First-principles data

1. gaseous PtF5, name: platinum pentafluoride: ωB97M-V//ωB97X-D3(BJ) Pt 5d weight in the excess-electron MO of the relaxed anion 52 %, F 2p weight in the excess-electron MO of the relaxed anion 46 %, RMS radius of the excess-electron orbital in the relaxed anion 1.5 Å